DFT results

Ba<sub>7</sub>Zr(BO<sub>3</sub>)<sub>6</sub> [R-3, #148], holmium atom occupying a barium lattice site, site 3a at 0 0 0, in the growth that favours it most by r2SCAN with HSE06 band edges (remark: further charges may be stable) => defect formation energy E^f for a mid-gap Fermi level -0.56 eV
hafnium tungstate [P2<sub>1</sub>3, #198], antisite tungsten on the hafnium sublattice, in the growth that favours it most by r2SCAN with HSE06 band edges => defect formation energy E^f for a mid-gap Fermi level 0.46 eV
modified spinel magnesium orthosilicate, oxygen-site vacancy, site 4e at 0 0.25 0.78, in the growth that favours it most by r2SCAN with HSE06 band edges (remark: further charges may be stable) => defect formation energy E^f for a mid-gap Fermi level 1.79 eV
Ba<sub>2</sub>BiSbO<sub>6</sub> [R-3, #148], tin atom occupying a bismuth lattice site, in the growth that favours it most by r2SCAN with HSE06 band edges => defect formation energy E^f for a mid-gap Fermi level 0.23 eV
Ba4SrO5 [I4/m], interstitial H, in the growth that favours it most by r2SCAN with HSE06 band edges => defect formation energy E^f for a mid-gap Fermi level 0.40 eV
Sc<sub>2</sub>GeTe<sub>4</sub> [C2/m, #12], manganese atom occupying a germanium lattice site, in the growth that favours it most by r2SCAN+rVV10 with HSE06 band edges (remark: Its formation energy is below zero at every Fermi level, so either the crystal takes up this defect in bulk, or a competing phase that would limit it isn't listed) => defect formation energy E^f for a mid-gap Fermi level -0.16 eV
h-barium titanate, chlorine atom occupying an oxygen lattice site, site 6h at 0.52 0.04 0.25, in the growth that favours it most by r2SCAN with HSE06 band edges (remark: further charges may be stable; The perfect crystal gains by a distortion that a defect or a carrier set off in another calculation, so it is probably unstable at 0 K, and these numbers are for the undistorted form) => defect formation energy E^f for a mid-gap Fermi level -0.02 eV
Ba2LaSbO6 [R-3], Y on Ba's site, in the growth that favours it most by r2SCAN with HSE06 band edges => defect formation energy E^f for a mid-gap Fermi level 2.09 eV
BaAg2MgV2O8 [P-3], Mo on V's site, in equilibrium with the phases into which the crystal would decompose by r2SCAN with HSE06 band edges => defect formation energy E^f for a mid-gap Fermi level 1.12 eV
ThNF [R-3m], S on N's site, in the growth that favours it most by r2SCAN with HSE06 band edges => defect formation energy E^f for a mid-gap Fermi level 1.16 eV
Na<sub>4</sub>MgTeO<sub>6</sub> [C2, #5], fluorine atom occupying an oxygen lattice site, site 4c at 0.24 0.35 0.71, in the growth that favours it most by r2SCAN with HSE06 band edges => defect formation energy E^f for a mid-gap Fermi level 0.57 eV
barium yttrium tantalate [I4/m, #87], antisite barium on the yttrium sublattice, in the growth that favours it most by r2SCAN with HSE06 band edges => defect formation energy E^f for a mid-gap Fermi level 0.67 eV